Computed values

With PBEsol on HSE06 geometries, we obtain for In on Hf's site next to Nb on Hf's site in monoclinic HfO2 (P21/c) (charge +1, spin 1/2, about C1 symmetry, nucleus: O with 2 Hf at 2.03 to 2.09 Å and 1 In at 2.09 Å, 2.81 Å from the atom with the most spin) an a_iso(¹⁷O) of -2.94 MHz, a ¹⁷O dipolar hyperfine coupling T (A∥ = a_iso + 2T) of -7.69 MHz, an electric quadrupole interaction constant eQV_zz/h of O-17 of -1.50 MHz and a site spin magnetisation (Voronoi-cell integration) of 0.048 electrons.
With hybrid DFT (HSE06), we obtain for interstitial Ir in α-Al2O3 (R-3c) (charge -2, spin 1/2, about C1 symmetry, nucleus: O with 4 Al at 1.81 to 2.14 Å, 4.48 Å from the atom with the most spin) (remark: a lower, rearranged state exists) an a_iso(¹⁷O) of -10.4 MHz, a ¹⁷O dipolar hyperfine coupling T (A∥ = a_iso + 2T) of -2.15 MHz, an electric quadrupole interaction constant eQV_zz/h of O-17 of 3.47 MHz, a η of 0.43, a site spin magnetisation (Voronoi-cell integration) of 0.012 electrons and a s contribution to the site's PAW-sphere spin magnetisation of 0.001 electrons.